Computed values

At the HSE06 on r²SCAN+rVV10 geometries level, polar orthorhombic Hf0.5Zr0.5O2 (space group 29) with cation-site B at 6.25% and compensating O vacancies on 1.56% of the O sublattice (zero stress, single Hf15Zr15B2O63 SQS, homogeneous polarization switching via Pbcm, O ions crossing the cation planes) (remark: not checked against measurements) shows a switching barrier of 257.6 meV per formula unit.
According to transition-state theory on rev-vdW-DF2//r²SCAN+rVV10, the reaction B2H6 → B2H6* (in which its B-H bond parts) on NH2/NH-terminated amorphous Si3N4 (4.3 NH2/nm², 4.3 NH/nm²) (1.16 nm² supercell, gas pressure 10 Pa) (remark: this method missed its lab check on sticking probabilities; its edge-sharing tetrahedra may be unusually reactive; one patch of a glass that a learned potential made; other bonds change too; the slab has a lower form) has a log10 of the reverse rate constant in s⁻¹ (250 °C) of 7.0.
According to optB88-vdW//rev-vdW-DF2, the reaction MoCp2* + O* → Mo(Cp)* + cyclo[CH(O)CHCHCHCH]* on Mo(110) (remark: the same calculation in rev-vdW-DF2 missed its lab check; only an estimate, as no saddle converged) has an activation barrier from the separately adsorbed reactants of 1.99 eV.
At the HSE06 hybrid DFT level, a Hf atom (bonded to 5 O at 1.96 to 2.09 Å; 1.0 Å into the amorphous HfO2 from the interface) in a stack of amorphous HfO2 on amorphous Al2O3 (remark: one small model of the interface) shows an intrinsic-atomic-orbital (IAO) charge of Hf (ground state) of 1.63 e.
According to r²SCAN with HSE06 band edges + a hydrogenic model with r²SCAN's band mass, interstitial B in bixbyite In2O3 in Ia-3 (remark: a lower state may be missing; the host's gap may be too narrow) has a transition level above valence band (+2/+1) of 2.50 eV, a transition level below conduction band (+2/+1) of 0.10 eV, a transition level above valence band (+1/0) of 2.58 eV and a transition level below conduction band (+1/0) of 0.03 eV.
According to ωB97M-V/SMD//B3LYP-D4, the aqueous cleavage of the Si-O bond of Si-OH at a corner of the cube Si8O12, whose other corners bear H (a cluster model of SiO2) by HF (3 added explicit waters, c(etchant) = 1 mol/L, along the associative path) (remark: this method missed its lab check; in ωB97M-V/SMD it lies below a neighboring minimum, so is no barrier from that side) has a Gibbs energy of the first transition state relative to the separated reactants (Si-F forms and H transfer, 25 °C) of 22.7 kJ/mol.
According to r²SCAN+rVV10, a surface Cu atom (bonded to 9 Cu, and to C of the adsorbate; 0.1 Å above the adsorbate-free surface's top heavy atom; one of 2 alike) beside reacted MgCp2 (split into C5H5Mg (on Cu) and C5H5 (on Cu)) on clean (111) surface of copper (at a coverage of 1.14/nm²) (remark: other products may be lower) has a shortest bond length Cu-Cu of 2.50 Å, a longest bond length Cu-Cu of 2.63 Å and a bond length Cu-C (to the adsorbate) of 2.18 Å.
According to r²SCAN+rVV10, indium-doped zinc blende ZnO, 4.17% of cation sites, with vacancy compensation on 2.08% of cation sites (cell and ions relaxed to zero stress, single Zn45In2O48 SQS cell) (remark: not checked against measurements) has an energy relative to the wurtzite phase of 20.0 meV per formula unit.